DFT results

We ran PBE0-D3(BJ)/SMD//B3LYP-D4 on the aqueous cleavage of the Si-O bond of Si(OH)3-OPO(OH)2 (a cluster model of phosphosilicate glass) by HF with H3PO4 (reactants plus 3 explicit H2O, preformed etchant complex conc. 1 M, associative mechanism) (remark: this method missed its lab check; the change with temperature is unreliable) and found that its log10(k_Eyring/s⁻¹) per bond at 80 °C with 1 mol/L pre-associated etchant is 6.4 and its log10(k_Eyring/s⁻¹) per bond at 160 °C with 1 mol/L pre-associated etchant is 5.6. When Co on Ni's site in NiSi2 (space group Fm-3m) is calculated with RPBE on r²SCAN geometries (remark: not checked against measurements), the solution energy of Co relative to bulk Co and bulk Ni is -0.57 eV. We ran r2SCAN meta-GGA on a Zn atom (bonded to 4 O; 2.59 Å from the defect) at interstitial H (charge +1; as a hydroxyl; nearest metals Zn at 2.4 Å, In at 2.5 Å, Zn at 2.6 Å, Ga at 2.8 Å and Zn at 3.5 Å) in amorphous In-Ga-Zn oxide (In:Ga:Zn = 1:3:2) (remark: such values missed their lab check; a learned potential made the glass) and found that its C_Q (e²qQ/h) of ⁶⁷Zn is -27.8 MHz and its electric-field-gradient (EFG) asymmetry η is 0.65. When the reaction Hf(CH3)2Cp2* → Hf(CH2)(CH3)Cp2* + H* on Hf/N-terminated HfN(100) is calculated with r²SCAN+rVV10//rev-vdW-DF2 (remark: the same calculation in rev-vdW-DF2 missed its lab check; the barrier may be too low, as DFT didn't follow the whole path), the E_a,app (from the gas-phase reactant) is -0.28 eV. When the ligand transfer O* + SiF4 → O-SiF3* + F*, which hands F to a top Zn atom (originally bonded to 3 O) on bare (10-10) surface of wurtzite ZnO (lateral cell area of 1.34 nm²) is calculated with RPBE//r²SCAN+rVV10 (remark: not checked against measurements; a higher saddle may lie on the way; the saddle covers only a later part of the step), the activation energy E_a, referenced to the adsorbed state is 0.37 eV and the transition state energy with respect to the separated reactants is -0.36 eV. We ran r²SCAN+rVV10 on a Ti atom (in C4H12N2Ti; bonded to 2 N, and to 2 O of the surface) of the adsorbed product of the step O-H* + O-Ti(NMe2)3* → (O)2Ti(NMe2)2* + HNMe2 (earlier: Ti(NMe2)4 binds at O-H and loses NMe2 as HNMe2) on hydroxylated hexagonal La2O3(0001), with 10.0 OH per nm² (coverage 0.83 per nm²) (remark: one of several forms of this termination; the surface is metastable, as it has a lower form; the product may have lower forms) and found that its Ti-N bond distance is 1.97 Å, its Ti–O(surf) bond length is 1.77 Å and its z coordinate relative to the highest non-hydrogen atom of the slab without adsorbate is 1.1 Å. We ran RPBE on substitutional W on the Al sublattice at the Σ9 (221)/[1-10] STGB in CsCl-type NiAl (1 solute atom per 0.74 nm²) (remark: not checked against measurements) and found that its E_seg at the most stable segregation site, relative to a substitutional site in bulk NiAl (negative if bound) is -0.64 eV. When a pair made of a Cu interstitial defect and a substitutional Zr impurity at the Si site in α-quartz SiO2 (charge +2, spin 1/2, about C1 symmetry, nucleus: Cu with 4 O at 1.88 to 2.28 Å, part of the defect and with the most spin) is calculated with DD-PBE0 on HSE06 geometries (remark: transition-metal guests' couplings missed their lab check; much of the isotropic part may be the PAW potential's error; the orbital term is left out, and may be large), the Fermi contact contribution to the ⁶³Cu hyperfine coupling is -51.2 MHz. When dissolved Ti in Nb4N3 (space group I4/mmm) (rich limits set by the pure elements or spontaneous vacancies, ignoring other compounds) is calculated with PBEsol on r²SCAN geometries (remark: not checked against measurements), the Q_int (equilibrium, Nb-rich, from the most stable site) is 8.69 eV and the Q_int (equilibrium, N-rich, from the most stable site) is 10.73 eV. When the reaction GaCH3(g) + H* → GaH(CH3)* (insertion in a surface bond) at a surface Si atom on hydrogen-terminated Si(111) surface (1.15 nm² slab cell) is calculated with transition-state theory on r²SCAN+rVV10 (remark: not checked against measurements), the log10(k/s⁻¹) from the adsorbed state at 800 °C is 10.0. We ran RPBE//rev-vdW-DF2 on NH on Al-terminated ZrAl3(110) with the ZrAl₃-type (D0₂₃) structure (remark: the same calculation in rev-vdW-DF2 missed its lab check) and found that its energy of formation from NH3(g) and H2(g) is -0.60 eV. When the ligand transfer Cl* + Hacac → acac* + HCl, which hands acac to a top Hf atom (originally bonded to 4 O and 3 Cl) on chlorinated (-111)-oriented slab of monoclinic HfO2 with 9.2 × 10¹⁴ chlorine atoms per cm² (lateral cell area of 1.31 nm²) is calculated with r²SCAN+rVV10 (remark: a far lower form of the product probably exists; includes the strain of a crowded layer), the bond distance of the new O–Hf bond in the final state is 2.09 Å. When a pair made of an O interstitial and a substitutional Hf impurity at the In site in cubic In2O3 (charge 0, spin 1/2, on the In site with 6 O at a mean 2.19 Å, about C1 symmetry, nucleus: In with 6 O at 2.13 to 2.27 Å, 3.11 Å from the atom with the most spin) is calculated with PBEsol on HSE06 geometries (remark: this charge is never the stable one), the indium-115 quadrupole coupling constant eQV_zz/h is 165 MHz and the N↑ − N↓ in the atom's Voronoi cell is -0.002 electrons. We ran r²SCAN+rVV10 with HSE06 band edges on interstitial Pd in 2H-MoTe2 (space group P63/mmc) (in the growth that favours it most, with chemical potentials relative to the elements of -0.41 eV for Pd) (remark: a lower state may be missing; not checked against measurements) and found that its defect formation energy at the valence band maximum (q = 0) is 1.17 eV and its formation energy (E_F = E_g/2) is 1.17 eV. When the Mo primary knock-on atom (PKA) in MoS2 (2H structure, 6-fold S coordination, 150 atoms per simulation cell, 0 K, r2SCAN+rVV10 lattice, initial velocity ≈3° from [-1010] and 38° from one of the atom's outgoing bond vectors, along a line missing the S 1.9 Å ahead by 1.5 Å, single 42.8 eV recoil event) is calculated with r²SCAN molecular dynamics, the E_kin of the PKA at 6.14 fs is 38.24 eV, the E_kin of the PKA at 10.11 fs is 31.03 eV, the E_kin of the PKA at 14.62 fs is 21.61 eV, the E_kin of the PKA at 19.99 fs is 13.12 eV, the E_kin of the PKA at 31.39 fs is 5.62 eV and the E_kin of the PKA at 45.82 fs is 2.57 eV. We ran LAK on r²SCAN geometries on a Zn atom (bonded to 4 O; 3.48 Å from the defect) at an O vacancy holding one H (charge -1; as H on metal; the missing O was bonded to 1 Ga and 3 Zn; nearest metals Zn at 1.8 Å, Zn at 1.9 Å, Ga at 2.3 Å, Zn at 2.4 Å and Zn at 3.3 Å) in amorphous ternary oxide containing gallium and zinc in a mole ratio of 1 to 2 (remark: such values missed their lab check; a learned potential made the glass; metals trap two of the electrons, and in HSE06 such forms are almost never as stable as charge +1; includes a lasting rearrangement of the glass) and found that its C_Q (e²qQ/h) of ⁶⁷Zn is 23.3 MHz. We ran harmonic transition-state theory on optB88-vdW//rev-vdW-DF2 on HCOOH* → COOH* + H* on Mo(321) precovered with 3.6 N(CH3)2/nm² (simulation cell of 1.11 nm² in the surface plane) (remark: the same calculation in rev-vdW-DF2 missed its lab check on clean surfaces' barriers) and found that its log10 of the forward rate constant in s⁻¹ at 200 °C is 11.5, its log10 of the forward rate constant in s⁻¹ at 300 °C is 11.8, its log10 of the forward rate constant in s⁻¹ at 400 °C is 12.1 and its 300 °C reverse rate constant per site at unit coverages, log10(k/s⁻¹) is 3.7. When a Zn atom (bonded to 5 O; 3.08 Å from the defect) at an O vacancy with one H 2.3 Å away (charge +1; as H on metal; the missing O was bonded to 1 In, 1 Ga and 2 Zn; the metals nearest to the vacant site are Ga at 2.0 Å, Zn at 2.2 Å, Zn at 2.4 Å, In at 3.0 Å and Ga at 3.1 Å) in InGaZnO4 (amorphous) is calculated with r2SCAN meta-GGA (remark: not checked against measurements; a learned potential made the glass; without the cell's charged background, about 0.2 eV higher per unit of positive charge; with the core hole its sign may differ), the Zn 1s binding energy shift in the initial-state approximation, relative to the Zn mean in the pristine film is 0.18 eV and the Zn 1s binding energy shift in the initial-state approximation, relative to the same atom without the defect is 0.02 eV. When HCHO* → HCO* + H* on Ru(0001) precovered with 9.8 CO/nm² (simulation cell of 1.02 nm² in the surface plane) is calculated with RPBE//rev-vdW-DF2 (remark: not checked against measurements), the reaction energy with each species adsorbed separately is -0.14 eV. When a surface Ni atom (bonded to 5 Si, and to I of the adsorbate; 0.3 Å above the adsorbate-free surface's top heavy atom) beside intact adsorbed HI on bare NiSi(010), in the setting Pnma, whose b is the shortest axis (coverage 0.89 per nm²) is calculated with RPBE ΔSCF on r²SCAN+rVV10 geometries (remark: its lab check passed, but had no case like this; the thin slab distorts; the surface is metastable, as it has a lower form; at best metastable, as a reacted form is lower), the E_B(Ni 2p3/2) − E_B(substrate Ni 2p3/2) is -0.94 eV. We ran LAK with a full core hole on r²SCAN geometries on an O atom (neighbours Zn at 1.93 Å (which has 4 O), Zn at 1.96 Å (4 O), Zn at 2.00 Å (4 O), In at 2.29 Å (5 O); 2.48 Å from the defect) at an O vacancy (charge +2; the missing O was bonded to 1 In, 1 Ga and 2 Zn; nearest metals Zn at 2.1 Å, Zn at 2.1 Å, In at 2.4 Å, Ga at 2.6 Å and In at 3.0 Å) in amorphous In-Ga-Zn-O (In:Ga:Zn = 2:1:3) (remark: such values missed their lab check; a learned potential made the glass) and found that its O K-edge absorption onset shift relative to the same atom without the defect is -0.10 eV and its defect-induced shift of the same atom's O K-edge absorption centroid is 0.05 eV. We ran r²SCAN on r²SCAN+rVV10 geometries on an N atom (in C6H18N3Zr; bonded to 2 C and Zr) of the adsorbed product of the step Zr(NMe2)4 → Zr(NMe2)3* + NMe2* on TiN(100) (clean surface) (surface coverage 0.86 nm⁻²) (remark: the program warned about the relaxation's electronic state; the product may have lower forms; the hole is probably overscreened in this small cell) and found that its Bader charge on N in the core-hole state, including the charge of the hole is -1.21 e and its adsorbate's uptake of Bader electrons in response to core ionisation (overstates the charge transfer) is 0.76. We ran r²SCAN+rVV10 on SiMe3(NMe2) adsorbed on hydroxylated α-Al2O3(1-102), with 4.1 terminal OH and 4.1 bridging OH per nm² (coverage 0.82 × 10¹⁴ cm⁻², molecular state) and found that its adsorption-induced deformation energy of the surface is 0.06 eV, its ΔE_def of the adsorbate is 0.02 eV, its ΔE_int of the deformed adsorbate and slab is -0.89 eV and its nonlocal correlation contribution to the adsorption energy (dispersion) is -0.41 eV. When a pair made of a substitutional Zr impurity at the Al site and a substitutional S impurity at the N site in wurtzite AlN (charge 0, spin 1, about C3v symmetry, nucleus: Al with 3 N at 1.85 to 1.87 Å and 1 S at 2.19 Å, 3.77 Å from the atom with the most spin, mean of 3 alike) is calculated with PBEsol on HSE06 geometries, the aluminum-27 nuclear quadrupole coupling eQV_zz/h is 9.34 MHz and the N↑ − N↓ in the atom's Voronoi cell is 0.025 electrons.